Q: What does r2SCAN+rVV10 give for NiS2 [P-3m1, no. 164]?
A: The enthalpy of formation is -0.35 eV per atom.
Experimentally, NiS2 (Pa-3) has a formation enthalpy of -34 kcal/mol (298 K).

Q: What does r2SCAN+rVV10 give for ordered MgTe0.8S0.2 [I-4, no. 82]?
A: The enthalpy of formation is -1.14 eV per atom.

Q: What does DFT-r2SCAN give for Sr4S3 [Pm-3m, no. 221]?
A: The enthalpy of formation is -2.05 eV per atom.

Q: What does r2SCAN+rVV10 give for HfNi4As4 [Pm, no. 6]?
A: The enthalpy of formation is -0.48 eV per atom.

Q: What does DFT-r2SCAN give for InMoF6 [R-3, no. 148]?
A: The enthalpy of formation is -2.71 eV per atom.

Q: What does DFT-r2SCAN give for ordered Sn0.7Ge0.3 [C2/m, no. 12]?
A: The enthalpy of formation is 0.03 eV per atom.

Task: estimate the DFT-r2SCAN result for TiTa2AgZnSn2Ge [Pbcm, no. 57].
Answer: enthalpy of formation -0.20 eV per atom

Task: estimate the DFT-r2SCAN result for Gd2MoO5 [P21/c].
Answer: enthalpy of formation -3.04 eV per atom

Task: estimate the DFT-r2SCAN result for Y4O5 [P2, no. 3] (no spin).
Answer: enthalpy of formation -3.53 eV per atom

Q: What does r2SCAN+U give for CuNiGeO4 [Imma]?
A: The enthalpy of formation is -1.40 eV per atom.

Q: What does DFT-r2SCAN give for MgRu [C2, no. 5]?
A: The enthalpy of formation is -0.06 eV per atom.

Task: estimate the DFT-r2SCAN result for CsSrI3 [Pnma, no. 62].
Answer: enthalpy of formation -1.89 eV per atom

Q: What does DFT-r2SCAN give for LaYMgO4 [P4/nmm, no. 129]?
A: The enthalpy of formation is -3.20 eV per atom.

Q: What does DFT-r2SCAN give for Rh2Si3Bi [P1, no. 1]?
A: The enthalpy of formation is -0.51 eV per atom.

Task: estimate the r2SCAN+rVV10 result for NiAs-type FeO.
Answer: enthalpy of formation -1.36 eV per atom
In the lab, FeO (Fm-3m) shows a formation enthalpy of -272 kJ/mol.

Q: What does DFT-r2SCAN give for ordered CoAs0.5P0.5 [P2_1/m, no. 11]?
A: The enthalpy of formation is -0.34 eV per atom.